NaK2TlBr4 (space group Cmmm) / HSE06 (remark: doubtful: it includes the strain energy of another functional's geometry) / energy of mixing from NaTl3Br4 and NaK3Br4 in the Cmmm structure -4.105 meV/atom
orthorhombic sodium potassium thallium bromide NaKTl2Br4 (space group Cmmm, no. 65) / MS1 / energy of mixing from NaTl3Br4 and NaK3Br4 in the Cmmm structure -0.210 meV/atom